Formula & Symmetry & Case & Functional & Remark & Result & expt. \\
\hline
Sc$_4$SbTe$_4$ & C2/m & neutral Va$_\text{Te}$ defect (4-fold site), 27-atom simulation cell, with respect to the elemental phases & HSE & doubtful: it includes the strain energy of another functional's geometry & formation energy 3.86 eV & - \\
gallium tin telluride (Ga$_2$SnTe) & I-42d & (110) surface plane, thickness t = 6.5 Å & HISS+SOC & doubtful: it includes the strain energy of another functional's geometry & surface energy 0.55 J/m² & - \\
strontium gallium antimonide (Sr$_3$GaSb$_3$) & P2$_1$/c & Si$_\text{Ga}$ defect (site 1 of 2), 1 of 8 replaced & BLYP & - & calculated widest gap near the Fermi level 0.357 eV; calculated gap between filled and empty levels 0.000 eV & - \\
Fe5Si3 & P63/mcm & - & HSE & - & density of states within about 0.4 eV of the Fermi level 0.245 states/eV per atom; spin polarisation near the Fermi level -23.32 %; largest spin moment on one atom 2.539 μB & ordered moment 1.55 μB (D8_8 (Mn5Si3 type), for Fe, 0 K, 6g site) \\